| Formula | Symmetry | System | Functional | Maximum local spin moment [Bohr magnetons] |
|---|---|---|---|---|
| Sn2NiF6 | #147 | - | PBEsol+U | 1.786 |
| Ca2CoTeO6 | P21/c | (010) surface, 8.4 Å film | WC | 2.678 |